When the reaction O-H* + Ir(acac)3 → O-Ir(acac)2* + Hacac (Ir(acac)3 = tris(acetylacetonato)iridium) at a full inhibitor layer of (dimethylamino)trimethylsilane (bound by SiMe3(NMe2) + H* → SiC3H9* + C2H7N; 2.8 per nm²) on amorphous SiO2 with 4.1 OH per nm² (1.45 nm² cell) is calculated with ωB97M-V//r2SCAN+rVV10 (remark: not checked against measurements; from a constrained structure, not a true saddle; one patch of a glass that a learned potential made; the slab has a lower form), the saddle-point energy relative to the isolated reactants is 3.23 eV.
When the reaction O-H* + Ru(EtCp)2 → O-Ru(EtCp)* + EtCpH (Ru(EtCp)2 = bis(ethylcyclopentadienyl)ruthenium) on 4H-SiC(0001) with 1 ML of OH (one atop each surface Si) (surface cell area 0.98 nm², p = 10 Pa) is calculated with transition-state theory on r2SCAN+rVV10 (remark: this method missed its lab check on sticking probabilities; a higher saddle may lie on the way; crowded by its periodic images; on the hexagonally stacked one of this polytype's two terraces; the saddle covers only part of the step), the log10 of the net rate per site in s⁻¹ at 150 °C, for this reaction in the absence of competing ones is -26.9, the log10 of the net rate per site in s⁻¹ at 250 °C, for this reaction in the absence of competing ones is -22.1, the log10 of the net rate per site in s⁻¹ at 350 °C, for this reaction in the absence of competing ones is -18.9 and the log10 of the net rate per site in s⁻¹ at 450 °C, for this reaction in the absence of competing ones is -16.6.